{"compound": "a-InGaZnO4 at a low density of 4.75 g/cm³", "system": "O atom (bonded to 2 In and 1 Ga; 3.03 Å from the defect) at an O vacancy (charge +2; the missing O was bonded to 2 In and 1 Ga; nearest metals In at 1.9 Å, In at 2.5 Å, Ga at 2.7 Å, Ga at 3.4 Å and In at 3.8 Å)", "method": "r2SCAN", "remark": "such values missed their lab check; a learned potential made the glass", "electric quadrupole coupling constant C_Q of the O-17 nucleus [MHz]": 4.95, "quadrupolar asymmetry parameter η_Q": 0.60}
{"compound": "gas-phase reaction ZrCl3(OMe) → ZrCl2(OMe) + Cl", "method": "a collision-limit estimate on r²SCAN-D4//PBE0-D3(BJ)", "remark": "not checked against measurements", "upper-bound log10 k(p→∞) at 200 °C, with k in s⁻¹": -36.0, "upper-bound log10 k(p→∞) at 300 °C, with k in s⁻¹": -26.6, "upper-bound log10 k(p→∞) at 400 °C, with k in s⁻¹": -20.0}
{"compound": "gas-phase ion-pair formation e⁻ + SnCl3(NEt2) → SnCl3⁻ + NEt2⁺ (rearranged) + e⁻", "method": "r²SCAN-D4//ωB97X-D3(BJ)", "remark": "not checked against measurements", "thermodynamic energy threshold E_thr at 0 K [eV]": 3.50}
{"compound": "pristine monoclinic HfO2(001)", "system": "etch step (*Cl)3(*O)(*OH)HfCl → the surface without it + HfCl4(g) (HfCl4 leaving; once the site has reacted with 4 HCl), simulation cell with a 1.06 nm² cross-section parallel to the surface", "method": "HSE06-D3(BJ)//r²SCAN+rVV10", "remark": "not checked against measurements; a lower path may exist; it's only for a move to another site; the saddle may be that of another motion; the surface is metastable, as it has a lower form", "activation energy barrier, intermediate as reference [eV]": 0.51, "activation energy of the reverse reaction, measured from the adsorbed products [eV]": 1.47, "highest overall barrier between any state and a later state, with the desorption step counted [eV]": 2.93}